First-principles data

| Compound | Case | Method | Remark | Thermochemical threshold energy at 0 K [eV] |
|---|---|---|---|---|
| the gas-phase dissociative electron attachment e⁻ + SiH3(NMe2) → SiH2(NMe2)⁻ + H | - | r2SCAN-D4//ωB97X-D3(BJ) | not checked against measurements | 2.60 |
| the gas-phase dissociative ionization e⁻ + PH(NHMe)2 → PH(NHMe)⁺ + NHMe + 2 e⁻ | - | r2SCAN-D4//ωB97X-D3(BJ) | not checked against measurements | 9.94 |
| electron ionization of gaseous RuCl(CO)4 with neutral loss of RuCl(CO)3 to leave CO⁺ and 2 free electrons | - | PBE0-D3(BJ)//ωB97X-D3(BJ) | not checked against measurements | 15.12 |
| gas-phase Br⁺ formation via e⁻ + CoBr → Co + Br⁺ + 2e⁻ | - | B2GP-PLYP-D3(BJ)//ωB97X-D3(BJ) | not checked against measurements; the double hybrid and the other functionals disagree; includes a large, rough spin-orbit shift; spin-contaminated; an electronic state is unsure | 14.35 |
| the gas-phase dissociative ionization e⁻ + W(C2H4)(CO)5 → W(CO)5 + C2H4⁺ + 2 e⁻ | - | ωB97M-V//ωB97X-D3(BJ) | not checked against measurements | 11.72 |
| gas-phase dissociative ionization e⁻ + Mo(C4H6)(CO)3 → Mo(CO)3⁺ + 1,3-C4H6 + 2 e⁻ | ligand: butadiene | PBE0-D3(BJ)//ωB97X-D3(BJ) | not checked against measurements | 10.40 |
| the gas-phase dissociative electron attachment e⁻ + Hf(NH2)(NMe2)3 → Hf(NMe2)3⁻ + NH2 | - | PBE0-D3(BJ)//ωB97X-D3(BJ) | not checked against measurements | 4.37 |
| gas-phase dissociative ionization e⁻ + MgEt2 → MgEt⁺ + C2H5 + 2 e⁻ | - | r2SCAN-D4//ωB97X-D3(BJ) | not checked against measurements | 8.56 |
| gas-phase dissociative electron attachment e⁻ + WCp(CO)2(NO) → WCp(CO)2⁻ + NO | - | r2SCAN-D4//ωB97X-D3(BJ) | not checked against measurements; a ground state's spin is unsure | 2.69 |
| gas-phase dissociative ionization e⁻ + MoCpCl(CO)3 → MoCl(CO)3 + Cp⁺ + 2 e⁻ | - | ωB97M-V//ωB97X-D3(BJ) | not checked against measurements | 11.77 |
| process TiFCl(g) + e⁻ → TiCl(g) + F⁺(g) + 2e⁻ | - | B2GP-PLYP-D3(BJ)//ωB97X-D3(BJ) | not checked against measurements | 23.79 |
| gas-phase dissociative ionization e⁻ + AuMe(NH3) → Au(NH3)⁺ + CH3 + 2 e⁻ | - | r2SCAN-D4//ωB97X-D3(BJ) | not checked against measurements | 10.24 |
| gas-phase dissociative ionization e⁻ + GaCl2(OtBu) → GaCl2 + OtBu⁺ (rearranged) + 2 e⁻ | - | r2SCAN-D4//ωB97X-D3(BJ) | not checked against measurements | 9.46 |
| electron-induced heterolytic cleavage IrO2F2 → IrO2F⁺ + F⁻ in the gas phase | - | ωB97M-V//ωB97X-D3(BJ) | not checked against measurements | 9.69 |
| gas-phase dissociative electron attachment e⁻ + GaCl3(NMe3) → GaCl2(NMe3) + Cl⁻ | - | B2GP-PLYP-D3(BJ)//ωB97X-D3(BJ) | not checked against measurements | 1.06 |
| gas-phase dissociative electron attachment e⁻ + MoOCl(OtBu) → MoCl(OtBu)⁻ + O | - | r2SCAN-D4//ωB97X-D3(BJ) | not checked against measurements | 5.42 |